Calculated properties

| crystal | space group | case | method | remark | result |
|---|---|---|---|---|---|
| gas-phase dissociation LaEt2(OH)⁺ (rearranged) → LaEt2⁺ + OH | - | - | ωB97M-V//ωB97X-D3(BJ) | not checked against measurements | dissociation energy at 0 K 3.45 eV |
| cubic diamond (C) | - | hydrogen-boron pair (H_i–B_C), total spin moment of 1 μB in the -1 charge state and 0 μB in the -2 charge state | DD-r2SCAN | the pair isn't bound at some charges; such values missed their lab check | vertical emission energy if radiative (electron capture at charge -1) 0.21 eV; vertical photoionization energy (electron release from charge -2) 0.53 eV; vertical emission energy if radiative (hole capture at charge -2) 5.06 eV; vertical photoionization energy (hole release from charge -1) 5.38 eV |
| zinc blende AlP | F-43m | tantalum-for-aluminum substitution (Ta_Al), defects of charge +2 at 1 × 10²⁰ cm⁻³, no scattering by free electrons or holes | HSE06 (partly with r2SCAN force constants) + T-matrix and Boltzmann transport | the same calculation in r2SCAN missed its lab check on dopants that give free carriers; the defect's scattering is probably a little low; from a small supercell, whose images affect the defect strongly | lattice thermal conductivity at 200 K 41.2 W/(m K); lattice thermal conductivity at 400 K 26.7 W/(m K); lattice thermal conductivity at 600 K 20.2 W/(m K) |
| amorphous In-Zn-O with In:Zn = 2:1 | - | O atom (bonded to 4 In; 3.43 Å from the defect) at interstitial H (charge +1; as a hydroxyl; nearest metals Zn at 2.3 Å, In at 2.6 Å, In at 2.7 Å, In at 2.8 Å and In at 3.0 Å) | LAK on r2SCAN geometries | such values missed their lab check; a learned potential made the glass; the sign means little, as η is near 1 | quadrupole coupling C_Q of ¹⁷O -1.00 MHz |
| F at the Σ5 (001) twist grain boundary in fcc Cu | - | substituting for Cu, 3.13 solute atoms per nm² | LAK + Landauer transport | the same calculation in r2SCAN missed its lab check on pure metals' clean boundaries; the solute changed the boundary's structure; may not be converged | specific resistance added to the clean boundary's 0.302 fΩ m²; specific resistance 0.458 fΩ m²; mean electron reflection probability 33.6 %; Landauer conductance per area 0.7328 ×10¹⁵ S/m² |
| gaseous SCl2 | - | name: sulfur dichloride | binary-encounter-Bethe (BEB) theory on G0W0 levels//ωB97X-D3(BJ) | not checked against measurements | electron energy at the peak of the ionization cross section 67 eV |
| (OH + H)/AlN(10-10) (one Al-OH bond per top Al, one N-H bond per top N) | - | Mo atom (bonded to 2 O and 2 Cl, and to 2 O of the surface) of intact adsorbed MoO2Cl2, adsorption density 1.08 nm⁻² | r2SCAN ΔSCF on r2SCAN+rVV10 geometries | not checked against measurements; the surface is metastable, as it has a lower form; less sure, as electrons probably drifted into a level that the hole pulls down; less sure for a transition metal in a compound | core-level Mo 3d5/2 binding-energy shift (relative to Mo bonded to 2 O and 2 Cl in gaseous MoO2Cl2) -2.25 eV; final-state (screening) part of the Mo 3d5/2 shift (relative to Mo bonded to 2 O and 2 Cl in gaseous MoO2Cl2) -1.21 eV |
| NiSi2 | - | non-close-packed step running along [11-2] on the (111) surface, CaF2-type, unreconstructed (597) vicinal, 13.3 Å terraces terminated by a full Si-Ni-Si trilayer, one-trilayer-high step, 2nd most stable edge termination in PBEsol at midpoint μ, minimum coordination 5 (Si), Si excess of 1 per step period vs. bulk plus terraces, mean over 6-coordinated Si (cutoff 2.80 Å) | DFT (PBEsol) | - | outward displacement from the bulk site (normal to the vicinal surface) -0.12 Å; mean change in its bond lengths from the bulk -2.0 % |
| orthorhombic MgZnO2 (Pmc2₁) doped with Si at 3.12% of the Mg sites, i.e. 6.6×10²⁰ Si per cm³ | - | neutral dopants arranged periodically in an ordered alloy, fixed undoped r2SCAN cell, without spin-orbit interaction | TASK on r2SCAN geometries | the same calculation in HSE06 missed its lab check | rise of the absorption edge (undoped host with as many electrons in rigid bands) 1.032 eV; optical effective mass (undoped host with as many electrons in rigid bands) 0.515 m_e; unscreened plasma energy (undoped host with as many electrons in rigid bands) 1.88 eV |
| amorphous Ga-Zn-O with Ga:Zn = 1:2 | - | O atom (bonded to 2 Ga and 1 Zn; 3.85 Å from the defect) at interstitial H (charge -1; as H on metal; nearest metals Zn at 1.6 Å, Zn at 1.7 Å, Zn at 2.0 Å, Zn at 2.7 Å and Zn at 3.4 Å) | r2SCAN meta-GGA | not checked against measurements; a learned potential made the glass; usually not the lowest form at this charge; without the cell's charged background, about 0.2 eV higher per unit of positive charge; with the core hole its sign may differ | initial-state O 1s binding-energy shift (relative to its element's mean in the defect-free film) 0.53 eV; initial-state O 1s binding-energy shift (relative to the same atom without the defect) 0.00 eV |
| amorphous In-Zn-O with In:Zn = 1:2 | - | O atom (bonded to 3 In and 2 Zn; to 2 In and 2 Zn without the defect; 3.18 Å from the defect) at an O vacancy holding one H (charge +1; as H on metal; the missing O was bonded to 3 In and 2 Zn; nearest metals Zn at 1.9 Å, In at 2.1 Å, In at 2.5 Å, In at 2.7 Å and Zn at 2.7 Å) | r2SCAN meta-GGA | such values missed their lab check; a learned potential made the glass | quadrupole coupling C_Q of ¹⁷O 3.83 MHz; field-gradient asymmetry η 0.08 |
| P63mc 4H-SiC with 6.25% Be occupancy of the C sublattice (3.0×10²¹ cm⁻³) | - | ordered neutral k-site dopants, 4 Si neighbors, undoped-host lattice (r2SCAN), site sym. 3m, w/o SOC | TASK on r2SCAN geometries | not checked against measurements; another form is close in energy, and other methods may prefer it; the valence band edge is ill-defined | calculated mean energy of the lowest majority-spin impurity band in the gap (above the valence band edge) 0.11 eV; calculated bottom of the lowest majority-spin impurity band in the gap (above the valence band edge) -0.69 eV; calculated top of the lowest majority-spin impurity band in the gap (above the valence band edge) 0.95 eV; filling of the lowest majority-spin impurity band in the gap 100 %; share on Be of the lowest majority-spin impurity band in the gap 24 %; share on Be's neighbors of the lowest majority-spin impurity band in the gap 32 % |